| crystal | space group | system | method | remark | result |
|---|---|---|---|---|---|
| gas-phase silylation Ru(dmpd)2 + SiH4 → Ru(SiH3)(dmpd) + Hdmpd | - | Hdmpd: 2,4-dimethyl-1,3-pentadiene, dmpd: 2,4-dimethylpentadienyl | ωB97X-D3(BJ) | - | length of the new ruthenium–silicon bond in the first reaction product 2.38 Å; Mayer bond order (MBO) of the newly formed Ru–Si bond in the first product 0.92; Hirshfeld charge of Ru in the first product 0.33 e; newly formed H–C bond distance in product 2 1.10 Å; Mayer bond index for the H-C bond formed in the second product 0.96 |
| CoSi₂(111) (bare, Si-Co-Si termination) | - | surface Si atom (bonded to 3 Co and 2 Si, and to F of the adsorbate; 0.1 Å above the adsorbate-free surface's top heavy atom; one of 2 alike) beside reacted SF6 (split into F3S (on Co) and 3 × F (on Si)), 0.91 nm⁻² coverage | r2SCAN+rVV10 | other products may be lower | shortest Si-Co bond distance 2.24 Å; maximum Si–Co bond length 2.37 Å; d_min(Si–Si) 2.51 Å; largest bond length d(Si–Si) 2.55 Å; Si–F bond length to the adsorbate 1.62 Å |
| a free-standing (100) film of 6 cation layers cut from rutile (P42/mnm) TiO2 | - | 2×2 cell, with 3 × (O replaced by 2 F) on each face per 54 Å² cell | one-shot HSE06 on r2SCAN+rVV10 orbitals and geometries | not checked against measurements; one-shot gaps come out too wide in this compound; the k-mesh can miss a band edge | electron affinity averaged over both surfaces 5.19 eV; calculated band gap (counting any surface states) 4.2 eV |
| (101̄0) facet of LaCl₃ | - | top La atom (originally bonded to 8 Cl) carrying 2 OiPr (the surface has 2 Cl fewer), periodic surface cell, 1.96 nm² in area | r2SCAN+rVV10 | - | Bader atomic charge of La 2.18 e; combined Bader charge of the ligands -1.38 e; outward shift of the La atom 0.03 Å; shortest lanthanum–surface bond length 2.91 Å; remaining surface coordination of the La atom, ligands excluded 6 |
| gaseous RhH3 | - | name: rhodium trihydride | binary-encounter-Bethe (BEB) theory on Hartree-Fock orbitals with an ωB97M-V threshold | not checked against measurements; Hartree-Fock's electronic state may differ from DFT's | σ_ion (total, electron impact, 70 eV) 7.38 Å²; σ_ion (total, electron impact, 100 eV) 7.21 Å²; σ_ion (total, electron impact, 200 eV) 5.85 Å²; σ_ion (total, electron impact, 500 eV) 3.52 Å²; σ_ion (total, electron impact, 1000 eV) 2.16 Å² |
| Ir(cod) adsorbed on Al/Ir-terminated IrAl(110) | - | cod: 1,5-cyclooctadiene | RPBE//rev-vdW-DF2 | the same calculation in rev-vdW-DF2 missed its lab check | reaction energy of formation from solid iridium, gaseous CH₄ and gaseous H₂ 8.92 eV |
| Mo₃Si | Pm3̄n | suspended (100)-oriented film, 0.67 nm in thickness,, 5 atomic planes, Mo/Si termination top and bottom, 300 K, I ∥ less conductive in-plane <100> axis | PBEsol on rescaled r2SCAN geometries | not checked against measurements | ballistic electrical conductance per unit width with a rigid -0.2 eV shift of the Fermi level 6.53 G₀/nm; ballistic electrical conductance per unit width with a rigid -0.1 eV shift of the Fermi level 7.04 G₀/nm; ballistic electrical conductance per unit width with a rigid +0.1 eV shift of the Fermi level 7.19 G₀/nm; ballistic electrical conductance per unit width with a rigid +0.2 eV shift of the Fermi level 7.78 G₀/nm |
| reaction CO* → C* + O* on Si-terminated MnP-type RhSi(011) (axes b < a < c) | - | - | harmonic transition-state theory on optB88-vdW//rev-vdW-DF2 | the same calculation in rev-vdW-DF2 missed its lab check on barriers; a much lower path may exist | log10(k1/s⁻¹), forward step, T = 200 °C -13.0; log10(k1/s⁻¹), forward step, T = 300 °C -8.6; log10(k1/s⁻¹), forward step, T = 400 °C -5.5; log10 kb (s⁻¹ per site, unit coverages) at 300 °C 4.8; log10 γ at 300 °C, γ = reaction probability per gas-surface collision -14.3 |
| Cu at the Mo/TiN coincidence phase boundary, (110) plane of Mo against the Ti-terminated (111) plane of TiN | - | interfacial solute density of one atom per 0.98 nm², 14:13 surface cells in coincidence at 0.8°, TiN side strained by 0.2% and -2.7% | RPBE | not checked against measurements; an idealized interface, with no sites tried inside the TiN | segregation energy at the most stable site, relative to a substitutional site in bulk Mo (negative = favorable segregation) -0.35 eV |
| aqueous cleavage of the Hf-O bond of Hf(OH)3-OTi(OH)3 (a cluster model of doped or mixed HfO2) by H2O2 (keeping its O-O bond) | - | 3 additional explicit H₂O, etchant at 1 mol L⁻¹, path starting with binding of the new group at the metal center | B3LYP-D4/C-PCM | this method missed its lab check; the metal has fewer neighbors than in many solids, so may react far more easily than its film; the metal may hold too few waters; ωB97M-V's barriers on metals are below measured ones; forms with a further bridge, which can be much lower, were left out | ΔG at 25 °C from the lower to the upper of the two points defining the ωB97M-V barrier 62.4 kJ mol⁻¹ |
| the gas-phase dissociative ionization e⁻ + GeH2I2 → GeHI2 + H⁺ + 2 e⁻ | - | - | r2SCAN-D4//ωB97X-D3(BJ) | not checked against measurements | thermochemical threshold Eth(0 K) 16.67 eV |
| H-terminated Si(100)-(2×1) (one H per dimer atom) after addition of 1.7 HCl per nm² | - | recoil ejection of Cl from the surface, 1.18 nm² slab at 0 K, outermost Cl launched along the outward normal, 1 bond to substrate Si | r2SCAN | - | length of the Cl-Si bond anchoring it to the surface prior to recoil 2.08 Å; net atomic charge from Bader analysis of the Cl atom about to be kicked -0.75 e |
| hydroxyl-terminated wurtzite ZnO(0001) with bridging OH at a surface density of 5.6 nm⁻² | - | Cl atom (in AlCl2; bonded to Al) of the adsorbed product of the step O-H* + AlCl3 → O-AlCl2* + HCl, 0.92 nm⁻² coverage | r2SCAN ΔSCF on r2SCAN+rVV10 geometries | not checked against measurements; the slab has an unscreened polarization field; the product may have lower forms | Cl 2p3/2 core-electron binding energy shift (ΔCEBE) relative to Cl bound to Al in an isolated AlCl₃ molecule -3.98 eV; initial-state component of the Cl 2p3/2 binding energy shift with respect to Cl bound to Al in gaseous AlCl₃ -2.96 eV; final-state component ΔE_final of the Cl 2p3/2 shift from Cl bonded to Al in AlCl₃ gas -1.02 eV |
| hydroxylated α-quartz SiO₂(0001) (9.7 geminal OH/nm²) | - | C atom (in C3H10N, which has no bond to the surface; bonded to 3 H and C) of reacted HNEtMe (turned into C3H10N (with H from the slab, with no bond to the surface)), 0.70 nm⁻² coverage | PBEsol ΔSCF on r2SCAN+rVV10 geometries | not checked against measurements; other products may be lower | core-level C 1s binding-energy shift (relative to C bonded to 3 H and C in gaseous HNEtMe) 0.44 eV |
| clean Ru(0001) | - | reaction HfCl4 → HfCl3* + Cl* at a full inhibitor layer of trimethylamine (bound by NMe3 → C3H8N* + ½ H2; 3.2 per nm²), 1.57 nm² surface unit cell, gas-phase pressure of 10 Pa | transition-state theory on rev-vdW-DF2//r2SCAN+rVV10 | not checked against measurements; from a constrained structure, not a true saddle; the inhibitors move aside, over an unknown barrier; the top may be a constrained point on the way into the layer; with estimated vibrations | Arrhenius activation energy for reaction from the adsorbed state (250 °C) 0.21 eV; log10 of the first-order rate constant for reaction of the adsorbed species, in s⁻¹, at 250 °C 10.0; log10 of the rate constant of the reverse reaction in s⁻¹ at 250 °C -1.0; log10 of the reactive sticking probability at 250 °C -3.9 |
| gaseous Co(CO)⁻ | - | triplet, anion of: carbonylcobalt | ωB97X-D3(BJ) | - | Co–C distance 1.710 Å |
| Pca2₁ Hf₀.₅Zr₀.₅O₂ with Ba on 6.25% and Ta on 12.5% of the cation sites | - | fully relaxed, single Hf₁₃Zr₁₃Ta₄Ba₂O₆₄ SQS | r2SCAN+rVV10 | not checked against measurements | mean high-frequency relative permittivity 4.99 |
| elementary step Ta(NH)Br₃* → Ta(NH)Br₂* + Br* on the N-terminated (101̄1) surface of ε-phase TaN | - | - | r2SCAN+rVV10//rev-vdW-DF2 | the same calculation in rev-vdW-DF2 missed its lab check | activation energy (Ea) relative to the adsorbed reactant state 0.06 eV |
| a-InGaZnO₄ cooled at a rate of 270 × 10¹² K/s | - | O atom (bonded to 1 In, 1 Ga and 1 Zn; 3.08 Å from the defect) at an O vacancy holding one H (charge +1; as H on metal; the missing O was bonded to 2 In and 1 Ga; nearest metals Ga at 1.9 Å, In at 2.3 Å, In at 2.6 Å, Zn at 2.8 Å and In at 3.1 Å) | r2SCAN | not checked against measurements; a learned potential made the glass; without the cell's charged background, about 0.2 eV higher per unit of positive charge; with the core hole its sign may differ | initial-state O 1s core-level binding energy shift relative to the O average in the defect-free film 0.09 eV; initial-state O 1s core-level binding energy shift relative to the same atom in the defect-free structure 0.27 eV |
| O_i in a-In-Ga-Zn-O (In:Ga:Zn = 1:3:2) | - | at a site where it rests at charge 0 as a peroxide ion, with O bonded to Ga at 1.87 Å, Zn at 2.03 Å, and O bonded to Zn at 2.13 Å, In at 2.20 Å, Fermi level at the conduction band minimum, against ½O2 | DD-PBE0 | a learned potential made the glass; not checked against measurements, and a related check on crystals missed; a single hole may be bound too weakly; one site in one model | E_form, charge state -1 -0.27 eV |
| polar Pca2₁ HfO₂ containing Al on 6.25% of cation sites together with compensating O-site vacancies on 1.56% of O sites | - | (001) film, in-plane biaxial strain 0%, a single quasi-random Hf₃₀Al₂O₆₃ configuration | r2SCAN | not checked against measurements | εr^S (static, mean) 23.2; out-of-plane static relative permittivity of the film, strain-clamped 25.9; mean high-frequency relative permittivity 4.60; εa at fixed strain (static, long axis) 19.3; static dielectric tensor component ε22 at constant strain 24.4; static k value along the polar c axis at fixed strain 25.9 |
| an O vacancy in amorphous In-Ga-Zn oxide (In:Ga:Zn = 2:3:1) | - | 174-atom sample no. 1, Fermi level at the conduction band minimum, against ½O2 | r2SCAN | a learned potential made the glass; not checked against measurements | formation energy of the energetically most favourable site, charge +2 1.82 eV; formation energy of the energetically most favourable site, charge 0 2.84 eV |
| gas-phase ligand exchange Rh(acac)(cod) + Al(CH3)3 → Rh(CH3)(cod) + Al(acac)(CH3)2 | - | acac: acetylacetonate, cod: 1,5-cyclooctadiene | PBE0-D3(BJ) on a saddle from the learned potential OrbMol-v2 | not checked against measurements; DFT didn't confirm this saddle | relative electronic energy of the singlet TS for step 1 of 2 (separated reactants taken as zero) -60.9 kJ mol⁻¹ |
| gas-phase addition of BH₃ to WO₂Cl₂ to form WH(O)(BH₂O)Cl₂ | - | - | ωB97X-D3(BJ) | - | B···H separation in the product after cleavage of this bond 2.95 Å; Mayer bond order (MBO) of the cleaved B–H bond in the product 0.00; interatomic distance R(W-H) of the newly created bond in the product 1.70 Å; MBO of the newly formed W–H bond in the product 0.94; interatomic distance R(B-O) of the newly created bond in the product 1.36 Å; MBO of the newly formed B–O bond in the product 1.09 |
| polar orthorhombic (Pca21) HfO2 | - | (001) film at +2% biaxial strain, uniform polarization reversal with oxygen crossing the cation planes, through Pbcm | RPA@r2SCAN on r2SCAN+rVV10 geometries | not checked against measurements | ferroelectric switching energy barrier 174.3 meV per formula unit |
| amorphous form of AlF₃ | - | reaction AlCl* + F* + HCl(g) → AlCl2* + HF(g) at a top Al atom (originally bonded to 5 F), periodic surface cell, 1.39 nm² in area | RPBE//r2SCAN+rVV10 | not checked against measurements; one site of one small amorphous model | ΔE of ligand uptake 0.50 eV |
| reaction H₂O + W(O)₂(OH)(OW(O)₂(OH)) → 2 W(O)₂(OH)₂ in aqueous solution | - | undissociated species, c = 1 mol/L, pure H2O as implicit solvent only | r2SCAN-D4/SMD//B3LYP-D4 | checked against only a few measurements | ΔG at 25 °C 1.2 kJ mol⁻¹ |
| Al(CH₃)Br₂* → AlBr₂* + CH₃* on Al-terminated Al₃Ta(110) | - | - | harmonic transition-state theory on RPBE//rev-vdW-DF2 | no saddle, and the path may rise further | log10(k1/s⁻¹), forward step, T = 200 °C 7.6; log10(k1/s⁻¹), forward step, T = 300 °C 8.4; log10(k1/s⁻¹), forward step, T = 400 °C 9.0; log10 kb (s⁻¹ per site, unit coverages) at 300 °C 11.7; log10 γ at 300 °C, γ = reaction probability per gas-surface collision 0.0 |
| amorphous In-Ga-Zn-O (In:Ga:Zn = 5:1:6) | - | In atom (neighbours O at 2.05, 2.09 and 2.22 Å; nearest metal Zn at 3.09 Å; 2.04 Å from the defect) with the most spin in its sphere at an O vacancy (charge +1; the missing O was bonded to 1 In and 3 Zn; nearest metals In at 2.0 Å, Zn at 2.4 Å, Zn at 2.5 Å, Zn at 2.7 Å and Zn at 3.7 Å) | LAK on r2SCAN geometries | not checked against measurements; a learned potential made the glass; the isotropic part lacks core polarization; this form is never the stable one in HSE06 | isotropic ¹¹⁵In HFCC 4748 MHz; A_min(¹¹⁵In) (hyperfine principal value of smallest magnitude) 4636 MHz; intermediate-magnitude principal value of the ¹¹⁵In hyperfine tensor 4640 MHz; strongest principal hyperfine coupling to the indium-115 nucleus 4968 MHz |
| the gas-phase ion-pair formation e⁻ + Sb(vinyl)Cl2 → Sb(vinyl)Cl⁺ + Cl⁻ + e⁻ | - | - | PBE0-D3(BJ)//ωB97X-D3(BJ) | not checked against measurements | thermochemical threshold Eth(0 K) 7.59 eV |
| amorphous In-Ga-Zn-O (In:Ga:Zn = 2:1:1) | - | O atom (bonded to 2 In and 2 Zn at 1.96 to 2.18 Å), defect-free, melt-quenched sample 4 | LAK on r2SCAN geometries | such values missed their lab check; a learned potential made the glass | nuclear quadrupole coupling constant C_Q of ¹⁷O 1.63 MHz |
| transfer of one Cl atom from adsorbed cyclo[CH(SiCl)CHCHCHCH] to the surface, giving cyclo[CH(Si)CHCHCHCH]*, on the silicon-terminated (101̄2) facet of TaSi₂ | - | - | harmonic transition-state theory on RPBE//rev-vdW-DF2 | - | log10(k1/s⁻¹), forward step, T = 200 °C 8.1; log10(k1/s⁻¹), forward step, T = 300 °C 8.9; log10(k1/s⁻¹), forward step, T = 400 °C 9.4; log10 kb (s⁻¹ per site, unit coverages) at 300 °C 4.6 |